DFT results

hexagonal Pd$_{2}$Ge(10$\bar{1}$1) surface in P$\bar{6}$2m by the study of adsorption in the RPA (on RPBE's orbitals and structures) -> ΔE$_{RPA}$(top − best non-top site) for CO -0.04 eV
TiMo$_{2}$B$_{2}$(100) surface in P4/mbm, sites: 2 by the study of adsorption in the RPA (on RPBE's orbitals and structures) -> ΔE$_{RPA}$(top − best non-top site) for CO 0.23 eV
Nb$_{2}$AlB$_{6}$(0001) surface in P6/mmm by the study of adsorption in the RPA (on RPBE's orbitals and structures) -> ΔE$_{RPA}$(top − best non-top site) for CO 0.56 eV
BaAg$_{3}$Cd$_{2}$(10$\bar{1}$1) surface in P6/mmm by the study of adsorption in the RPA (on RPBE's orbitals and structures) -> ΔE$_{RPA}$(top − best non-top site) for CO -0.12 eV
ZrTiAs in I4/mmm, (001) surface by the study of adsorption in the RPA (on RPBE's orbitals and structures) -> ΔE$_{RPA}$(top − best non-top site) for CO 0.27 eV
DyZrPd$_{6}$(111) surface in Fm$\bar{3}$m, sites: 2 by the study of adsorption in the RPA (on RPBE's orbitals and structures) -> ΔE$_{RPA}$(top − best non-top site) for CO 0.26 eV
Hf$_{3}$BN$_{2}$(101) surface in Immm by the study of adsorption in the RPA (on RPBE's orbitals and structures) -> ΔE$_{RPA}$(top − best non-top site) for CO 0.14 eV
NiRhGe$_{2}$(110) surface in Pmc2$_{1}$ by the study of adsorption in the RPA (on RPBE's orbitals and structures) -> ΔE$_{RPA}$(top − best non-top site) for CO -0.29 eV
tetragonal SrSi$_{2}$(112) surface by the study of adsorption in the RPA (on RPBE's orbitals and structures) -> ΔE$_{RPA}$(top − best non-top site) for CO -0.10 eV
NbMo(010) surface in Cmmm, sites: 2 by the study of adsorption in the RPA (on RPBE's orbitals and structures) -> ΔE$_{RPA}$(top − best non-top site) for CO 0.40 eV
Mg$_{2}$Zr$_{3}$Pd$_{3}$(10$\bar{1}$0) surface in P6$_{3}$/mcm by the study of adsorption in the RPA (on RPBE's orbitals and structures) -> ΔE$_{RPA}$(top − best non-top site) for CO 0.49 eV, energy of on-top H relative to its most favourable other adsorption site in the random phase approximation 0.04 eV
HoNiGe$_{3}$(010) surface in Cmmm by the study of adsorption in the RPA (on RPBE's orbitals and structures) -> ΔE$_{RPA}$(top − best non-top site) for CO 0.18 eV
TmPd6Bi in P4/mmm, (001) surface by the study of adsorption in the RPA (on RPBE's orbitals and structures) -> ΔE$_{RPA}$(top − best non-top site) for CO 0.42 eV
NiSi$_{2}$(111) surface in Fm$\bar{3}$m by the study of adsorption in the RPA (on RPBE's orbitals and structures) -> ΔE$_{RPA}$(top − best non-top site) for CO -0.14 eV
TbPdGa$_{2}$(110) surface in Cmcm by the study of adsorption in the RPA (on RPBE's orbitals and structures) -> ΔE$_{RPA}$(top − best non-top site) for CO 0.22 eV
ZrTa$_{2}$Al$_{4}$(101) surface in I4/mmm by the study of adsorption in the RPA (on RPBE's orbitals and structures) -> ΔE$_{RPA}$(top − best non-top site) for CO -0.03 eV
ZrGa(001) surface in I4$_{1}$/amd by the study of adsorption in the RPA (on RPBE's orbitals and structures) -> ΔE$_{RPA}$(top − best non-top site) for CO 0.61 eV
TmIr(110) surface in Pm$\bar{3}$m by the study of adsorption in the RPA (on RPBE's orbitals and structures) -> ΔE$_{RPA}$(top − best non-top site) for CO -0.20 eV
Ag6ZnSn in Pmm2, (010) surface, sites: 2 by the study of adsorption in the RPA (on RPBE's orbitals and structures) -> ΔE$_{RPA}$(top − best non-top site) for CO -0.04 eV
RuRh$_{4}$(0001) surface in R$\bar{3}$m, sites: 2 by the study of adsorption in the RPA (on RPBE's orbitals and structures) -> ΔE$_{RPA}$(top − best non-top site) for CO -0.20 eV
Ta$_{2}$Ru$_{3}$Pd$_{3}$(001) surface in Pmmm by the study of adsorption in the RPA (on RPBE's orbitals and structures) -> ΔE$_{RPA}$(top − best non-top site) for CO -0.13 eV